adsorbed NH on amorphous Al₂O₃ at an OH coverage of 7.2 groups per nm², undissociated, 0.90 molecules/nm²
functional: r²SCAN+rVV10
remark: one small patch, and a learned potential made the glass; the surface is metastable, as it has a lower form; at best metastable, as a reacted form is lower in r2SCAN+rVV10; a bond of the surface opens
shortest N-Al bond length between adsorbate and surface: 1.89 Å
shortest N-O bond length between adsorbate and surface: 1.50 Å
largest N-H bond length change, adsorbed minus free molecule: -0.029 Å

Me-amd adsorbed on Al-terminated θ-CuAl2(001), Me-amd: N,N'-dimethylacetamidinate
functional: rev-vdW-DF2
minimum adsorbate–surface N–Al distance: 1.94 Å
maximum C-N bond length within the adsorbate: 1.47 Å
intra-adsorbate C–C bond length: 1.51 Å

NH adsorbed on the Al/Sc-terminated Al₃Sc(111) surface
functional: rev-vdW-DF2
minimum adsorbate–surface N–Al distance: 1.93 Å
minimum adsorbate–surface N–Sc distance: 2.11 Å
intramolecular N–H bond length of the adsorbed species: 1.03 Å

N₂/RuAl(100) (Al-terminated)
functional: rev-vdW-DF2
minimum adsorbate–surface N–Al distance: 1.95 Å
minimum adsorbate–surface N–Ru distance: 2.23 Å
intra-adsorbate N–N bond length: 1.37 Å

N(CH₃)₂/Al₃Ti(110) (Al-terminated)
functional: rev-vdW-DF2
minimum adsorbate–surface N–Al distance: 2.01 Å
intramolecular C–H bond length of the adsorbed species: 1.10 Å
intramolecular C–N bond length of the adsorbed species: 1.48 Å

CH₃C(CH₃)NH/Al₃Ta(110) (Al-terminated)
functional: rev-vdW-DF2
minimum adsorbate–surface N–Al distance: 1.98 Å
intra-adsorbate C–C bond length: 1.49 Å
intramolecular C–N bond length of the adsorbed species: 1.30 Å

HMe-amd adsorbed on Al/Ir-terminated IrAl(110), HMe-amd: N,N'-dimethylacetamidine
functional: rev-vdW-DF2
minimum adsorbate–surface N–Al distance: 1.99 Å
minimum adsorbate–surface N–Ir distance: 2.21 Å
minimum adsorbate–surface C–Ir distance: 2.15 Å
maximum C-N bond length within the adsorbate: 1.55 Å
intra-adsorbate C–C bond length: 1.53 Å